- NH3 adsorbed on Mo(321) with a precoverage of 1.2 C6H6 nm⁻², 1.67 nm² surface supercell: RPBE//rev-vdW-DF2 (remark: the same calculation in rev-vdW-DF2 missed its lab check on clean surfaces) ΔE_ads (negative for stable adsorption) -0.61 eV
- (101) surface of α-cristobalite SiO2 with 4.9 Q³ silanols/nm², band of the symmetric N-C stretch of CH3 bonded to N (3 modes per cell) at the reacting site after the step O-SiMe3* + Sn(NMe2)4 → O-Sn(NMe2)3* + SiMe3(NMe2) (earlier: SiMe3(NMe2) binds at O-H and loses NMe2 as HNMe2), 1.6 nm² supercell: r2SCAN+rVV10 (remark: such values missed their lab check in r2SCAN+rVV10; the product may have lower forms) ν̃_harm of the band's lowest-wavenumber component 922 cm-1, upper end of the band's harmonic frequency range 954 cm-1, harmonic wavenumber for polarization perpendicular to the surface 933 cm-1, harmonic vibrational wavenumber for polarisation in the surface plane 941 cm-1
- β-Si3N4, boron–hafnium complex (B_Si–Hf_Si), charge state -1: r2SCAN net atomic charge from Bader analysis for one N atom 3.2 Å from the center of the defect -2.15 e, mean Bader charge per atom for 2 Si atoms lying 3.4 Å from the defect center 3.09 e, net atomic charge from Bader analysis for one N atom 3.6 Å from the center of the defect -2.32 e, mean Bader charge per atom for 2 Si atoms lying 4.2 Å from the defect center 3.08 e
- indium zinc oxide (amorphous, 1 In per 3 Zn), Zn atom (bonded to 3 O; to 4 O without the defect; 3.53 Å from the defect) at interstitial H (charge -1; as H on metal; nearest metals Zn at 1.6 Å, Zn at 1.7 Å, Zn at 2.8 Å, Zn at 3.1 Å and Zn at 3.2 Å): r2SCAN (remark: not checked against measurements; a learned potential made the glass; usually not the lowest form at this charge; includes a lasting rearrangement of the glass; without the cell's charged background, about 0.2 eV higher per unit of positive charge; with the core hole its sign may differ) initial-state Zn 1s core-level shift (CLS) from the mean Zn binding energy in the defect-free film 0.77 eV, initial-state Zn 1s core-level binding energy shift relative to the same atom in the defect-free structure 0.47 eV
- Si(111), with one F on each top Si atom, etch step (*Si)SiF3 + Br(g) → *Si• + SiBrF3(g) (Br• breaking the last Si-Si back bond; once the site has reacted with 2 F2), 1.15 nm² cell: HSE06-D3(BJ)//r2SCAN+rVV10 with a CCSD(T) cluster correction (remark: not checked against measurements; an adsorbed atom starts beneath the surface; without the halogen atom's spin-orbit coupling) reactant adsorption energy before reaction (negative means binding) -0.10 eV, energy change of reaction, separated reactants to products after desorption -2.17 eV
- Ge(100)-(2×1), with one OH and one H on each dimer, and every OH on the same side of the row, Cl atom (in Cl3Zr; bonded to Zr; one of 3 alike) of the adsorbed product of the step O-H* + ZrCl4 → O-ZrCl3* + HCl, coverage 0.78 per nm²: r2SCAN+rVV10 (remark: the product may have lower forms) Cl-Zr bond distance 2.44 angstrom, height relative to the topmost heavy atom of the surface before adsorption -0.2 angstrom
- alpha-Al2O3 [R-3c], fluorine–hydrogen complex (F_O–H_i), μ_tot(q = -1) = 1 μB, μ_tot(q = -2) = 0 μB, q = -1 in a metastable atomic configuration: HSE06 (remark: one charge is never the lowest (negative U); it has rearranged away from the named sites; such values missed their lab check) relaxation energy in charge state -1, from the equilibrium geometry of charge state -2 2.17 eV, Huang–Rhys factor S for relaxation in charge state -1 from the geometry of charge state -2 54, effective phonon frequency ħΩ for charge state -1 in the -1/-2 configuration coordinate diagram 36 meV, relaxation energy in charge state -2, from the equilibrium geometry of charge state -1 1.95 eV, Huang–Rhys factor S for relaxation in charge state -2 from the geometry of charge state -1 41, effective phonon frequency ħΩ for charge state -2 in the -1/-2 configuration coordinate diagram 42 meV
- the aqueous half-reaction [Cu(C2H6O2)(H2O)5]²⁺ + e⁻ ⇌ [Cu(C2H6O2)(H2O)2]⁺ + 3 H2O, ligand, in any protonation state: ethylene glycol: LC-ωPBE-D3(BJ)/SMD//B3LYP-D4 with no outer waters and a literature proton hydration energy (remark: the same calculation in ωB97M-V/SMD missed its lab check; the method's mean absolute error on like measurements is 0.44 V) E° vs SHE 0.77 V